[r²SCAN molecular dynamics] clean Mo(100) surface after addition of 1.3 Cl/nm², recoil ejection of MoCl from the surface, kick along the outward normal to the group MoCl as a whole with ligands that it shared with its neighbours, which has 9 Mo-Mo and 1 Cl-Mo bonds to the surface and whose Mo lies 2.11 Å below the highest atom, 0.79 nm² cell at 0 K (remark: not checked against measurements): estimated residual outward kinetic energy of MoCl after escape, for a recoil energy of 8.232 eV = 0.32 eV, estimated residual outward kinetic energy of MoCl after escape, for a recoil energy of 10.89 eV = 3.05 eV